Crystal  Symmetry  Case  Method  Remark  Apparent carrier conc. n_Hall at 295 K (from magnitude of avg. RH) [×10²² cm⁻³]  Hall mobility μH at 295 K per nanometer of mean free path [cm²/(V s)]
Au2PbP2 (gold lead phosphide)  Cmcm, #63  structure optimized with r2SCAN, axes chosen so that b > c > a  HSE06 + Boltzmann transport with a constant mean free path  the same calculation in r2SCAN missed its lab check  5.26  0.742
Zr5CuSn3 intermetallic  P6_3/mcm, #193  cell and coordinates from the r²SCAN meta-GGA  r²SCAN + SOC + Boltzmann transport with a constant mean free path  the same calculation in r2SCAN missed its lab check; may not be converged; so anisotropic that a polycrystal's value can lie far from the mean  2.50  1.20
La2Rh2Cd intermetallic  P4/mbm, #127  cell and coordinates from the r²SCAN meta-GGA  HSE06 + Boltzmann transport with a constant mean free path  the same calculation in r2SCAN missed its lab check  1.84  1.53
ScAuGe (scandium gold germanide)  P6_3mc, #186  cell and coordinates from the r²SCAN meta-GGA  LAK + Boltzmann transport with a constant mean free path  the same calculation in r2SCAN missed its lab check  0.245  1.72